First-principles data

PET-OMAD-S (machine-learned potential) gives Mg7In (Fm-3m) a shear modulus (VRH average) of 16.08 GPa, an aggregate Young's modulus Y (VRH) of 42.58 GPa, a C11 of 56.45 GPa, a C12 of 32.29 GPa, a C44 of 19.48 GPa and a Poisson's ratio (Hill) of 0.324.

GGA-PBEsol gives TiSiO4 (I-4) a shear modulus (VRH average) of 25.39 GPa, an aggregate Young's modulus Y (VRH) of 70.36 GPa, a C11 of 140.9 GPa, a C12 of 73.41 GPa and a C13 of 91.95 GPa.

PET-OMat-S (machine-learned potential) gives SrAg4P2 (R-3m) a shear modulus (VRH average) of 21.74 GPa, an aggregate Young's modulus Y (VRH) of 58.80 GPa, a C11 of 117.2 GPa, a C12 of 63.66 GPa, a C13 of 37.19 GPa and a C33 of 96.93 GPa.

vdW-DF-cx predicts that SrBaNI (P-3m1) has a shear modulus (VRH average) of 26.00 GPa, an aggregate Young's modulus Y (VRH) of 66.03 GPa, a C11 of 78.50 GPa, a C12 of 32.90 GPa and a C13 of 28.41 GPa.

SevenNet-0 (machine-learned potential) predicts that LaScZn4 (P6/mmm) has a shear modulus (VRH average) of 15.65 GPa, an aggregate Young's modulus Y (VRH) of 43.24 GPa, a C11 of 103.4 GPa, a C12 of 64.52 GPa, a C13 of 45.04 GPa and a C33 of 63.01 GPa.

SevenNet-0 (machine-learned potential) gives K2Au2SeS3 (Amm2) a shear modulus (VRH average) of 6.73 GPa, an aggregate Young's modulus Y (VRH) of 17.75 GPa, a highest Gamma-point phonon wavenumber of the calculated cell of 296.9 cm^-1, an enthalpy of mixing ΔH_mix from the P4/mbm end members KAuSe2 and KAuS2 of -0.941 meV atom⁻¹, a Poisson's ratio (Hill) of 0.318 and a longitudinal sound velocity vl (polycrystalline) of 2.239 km/s.

SevenNet-0 (machine-learned potential) gives VW2 (C2/m) a shear modulus (VRH average) of 35.21 GPa, an aggregate Young's modulus Y (VRH) of 101.4 GPa, a Poisson's ratio (Hill) of 0.439, a longitudinal sound velocity vl (polycrystalline) of 4.633 km/s, a polycrystalline transverse sound velocity of 1.524 km/s and a Debye temperature derived from elastic moduli of 208.1 K.

PET-OMat-S (machine-learned potential) gives ZrPd6Pt2 (Immm) a shear modulus (VRH average) of 61.42 GPa, an aggregate Young's modulus Y (VRH) of 165.4 GPa, a highest Gamma-point phonon wavenumber of the calculated cell of 192.5 cm^-1, an enthalpy of mixing ΔH_mix from the I4/mmm end members ZrPt8 and ZrPd8 of -7.820 meV atom⁻¹, a Poisson's ratio (Hill) of 0.347 and a longitudinal sound velocity vl (polycrystalline) of 4.478 km/s.

GGA-PBEsol gives Hg3Zn2Te5 (R3m) a shear modulus (VRH average) of 16.59 GPa, an aggregate Young's modulus Y (VRH) of 44.24 GPa, a C11 of 68.74 GPa, a C12 of 32.27 GPa, a C13 of 29.59 GPa and a C33 of 79.35 GPa.

PET-OMat-S (machine-learned potential) gives Mn2InGe (I4mm) a shear modulus (VRH average) of 54.50 GPa, an aggregate Young's modulus Y (VRH) of 131.1 GPa, a C11 of 150.0 GPa, a C12 of 32.81 GPa, a C13 of 45.13 GPa and a C33 of 116.9 GPa.

PET-MAD-S 1.6 (machine-learned potential) gives ScNb5 (Cmmm) a shear modulus (VRH average) of 22.68 GPa, an aggregate Young's modulus Y (VRH) of 63.92 GPa, a Poisson's ratio (Hill) of 0.409, a longitudinal sound velocity vl (polycrystalline) of 4.433 km/s, a polycrystalline transverse sound velocity of 1.736 km/s and a Debye temperature derived from elastic moduli of 220.6 K.

PET-OMAD-S (machine-learned potential) gives Sr6ZrSe8 (Fm-3m) a shear modulus (VRH average) of 30.13 GPa, an aggregate Young's modulus Y (VRH) of 73.08 GPa, a C11 of 95.71 GPa, a C12 of 15.73 GPa, a C44 of 24.90 GPa and a Poisson's ratio (Hill) of 0.213.

PET-OMAD-S (machine-learned potential) gives K2Au2ICl3 (Cm) a shear modulus (VRH average) of 2.24 GPa, an aggregate Young's modulus Y (VRH) of 6.03 GPa, a highest Gamma-point phonon wavenumber of the calculated cell of 339.8 cm^-1, a Poisson's ratio (Hill) of 0.346, a longitudinal sound velocity vl (polycrystalline) of 1.512 km/s and a polycrystalline transverse sound velocity of 0.733 km/s.

GGA-PBEsol predicts that InGa3Al3Sb7 (R3m) has a shear modulus (VRH average) of 27.53 GPa, an aggregate Young's modulus Y (VRH) of 69.92 GPa, a C11 of 91.10 GPa, a C12 of 32.93 GPa, a C13 of 27.16 GPa and a C33 of 98.93 GPa.

MACE-MPA-0 (machine-learned potential) gives Ti3NbC2N2 (Cmmm) a shear modulus (VRH average) of 192.7 GPa, an aggregate Young's modulus Y (VRH) of 476.5 GPa, a Poisson's ratio (Hill) of 0.237, a longitudinal sound velocity vl (polycrystalline) of 9.713 km/s, a polycrystalline transverse sound velocity of 5.706 km/s and a Debye temperature derived from elastic moduli of 870.5 K.

GGA-PBEsol predicts that Sr2CaF6 (Immm) has a shear modulus (VRH average) of 35.52 GPa, an aggregate Young's modulus Y (VRH) of 92.33 GPa, a highest Gamma-point phonon wavenumber of the calculated cell of 345.8 cm^-1, a Poisson's ratio (Hill) of 0.300, a longitudinal sound velocity vl (polycrystalline) of 5.539 km/s and a polycrystalline transverse sound velocity of 2.963 km/s.